First-principles data

GGA-PBEsol run on ordered Ta0.25Nb0.75P [Cc], 50% unlike-species pairs, Cc ordering finished: enthalpy of formation = -1.1 eV atom⁻¹
GGA-PBEsol run on Hf2ZrC3 [Immm] finished: enthalpy of formation = -1.0 eV atom⁻¹
PET-OMat-S (machine-learned potential) run on Au2Al [P63/mmc] finished: enthalpy of formation = -0.3 eV atom⁻¹ [experiment: Au2Al (phase not stated): formation enthalpy -25 kcal/mol, or -0.361 eV/atom (298 K)]
r2SCAN+rVV10 run on TaNbO4 [Pmmm] (remark: doubtful: it includes the strain energy of another functional's geometry) finished: enthalpy of formation = -2.8 eV atom⁻¹
r2SCAN+rVV10 run on β-Cr2N [P-31m] (remark: doubtful: it includes the strain energy of another functional's geometry) finished: enthalpy of formation = -0.3 eV atom⁻¹ [experiment: formation enthalpy -125.52 kJ/mol (298 K)]
GGA-PBE run on Au2AgSb [P-6m2] (remark: doubtful: it includes the strain energy of another functional's geometry) finished: enthalpy of formation = 0.1 eV atom⁻¹
PBE+D3(BJ) run on chalcopyrite ZnSnAs2 [I-42d] finished: enthalpy of formation = -0.1 eV atom⁻¹ [experiment: formation enthalpy -58.6 kJ/mol]
PBE+D3(BJ)+SOC run on InAlGa2As2Sb2 [Pm] (remark: doubtful: it includes the strain energy of another functional's geometry) finished: enthalpy of formation = -0.2 eV atom⁻¹
MACE-MPA-0 (machine-learned potential) run on MnFeCo3Ni3 [P4mm] finished: enthalpy of formation = -0.1 eV atom⁻¹
revPBE run on La2TiFeO6 [P4/mmm] (remark: doubtful: it includes the strain energy of another functional's geometry) finished: enthalpy of formation = -2.8 eV atom⁻¹
GGA-PBE run on Sc4Mn2In5 [Ibam] finished: enthalpy of formation = -0.2 eV atom⁻¹
SCAN run on BiPd [Pm-3m] (remark: doubtful: it includes the strain energy of another functional's geometry) finished: enthalpy of formation = -0.1 eV atom⁻¹
r2SCAN meta-GGA run on Pt3NiGeSi3 [Pm] (remark: doubtful: it includes the strain energy of another functional's geometry) finished: enthalpy of formation = -0.6 eV atom⁻¹
DFT-LDA run on ordered Ta0.5Nb0.5C [P-6m2] finished: enthalpy of formation = -0.2 eV atom⁻¹
PET-OMat-S (machine-learned potential) run on MgCu4S4Se [R3m] finished: enthalpy of formation = -0.4 eV atom⁻¹
GGA-PBEsol run on TaNiSi2 [P4/mmm] finished: enthalpy of formation = -0.3 eV atom⁻¹